Simulation summary

crystal & system & functional & remark & result \\
\hline
SF$_{6}$ on alpha-cristobalite SiO$_{2}$(101) bearing 4.9 surface Si-CH$_{3}$ groups per nm² & adsorbed as the whole molecule, 0.61 per square nanometre & r2SCAN+rVV10 & - & surface deformation energy 0.00 eV; adsorbate deformation energy 0.00 eV; interaction energy of the deformed adsorbate and surface -0.22 eV; nonlocal dispersion component of E$_{ads}$ -0.17 eV \\
SiH3 adsorbed on Si(100)-(2×1), with one H on each dimer atom & coverage 0.85 per nm², intact & r2SCAN+rVV10 & a bond of the surface opens & surface deformation energy 2.38 eV; adsorbate deformation energy 0.02 eV; interaction energy of the deformed adsorbate and surface -3.16 eV; nonlocal dispersion component of E$_{ads}$ -0.16 eV; change in zero-point vibrational energy on adsorption 0.10 eV; highest normal-mode wavenumber of the adsorbate in the harmonic approximation 2197 cm^-1 \\
TaBr$_{5}$ adsorbed on hydroxylated α-Al$_{2}$O$_{3}$(0001) with 15.3 × 10¹⁴ bridging OH per cm² & adsorbed as the whole molecule, 0.73 per square nanometre & r2SCAN+rVV10 & at best metastable, as a reacted form is lower in r2SCAN+rVV10; a bond of the surface opens & surface deformation energy 2.38 eV; adsorbate deformation energy 1.18 eV; interaction energy of the deformed adsorbate and surface -4.78 eV; nonlocal dispersion component of E$_{ads}$ -0.57 eV; change in zero-point vibrational energy on adsorption 0.01 eV; highest normal-mode wavenumber of the adsorbate in the harmonic approximation 243 cm^-1 \\
HCl adsorbate on the Ti-terminated face of bare TiN(111) & adsorbed as the whole molecule, 1.08 per square nanometre & r2SCAN+rVV10 & the slab's magnetism is unchecked; the slab's magnetism is probably much exaggerated; at best metastable, as a reacted form is lower in r2SCAN+rVV10 & surface deformation energy 0.02 eV; adsorbate deformation energy 0.01 eV; interaction energy of the deformed adsorbate and surface -0.44 eV; nonlocal dispersion component of E$_{ads}$ -0.15 eV; change in zero-point vibrational energy on adsorption 0.02 eV; highest normal-mode wavenumber of the adsorbate in the harmonic approximation 2646 cm^-1 \\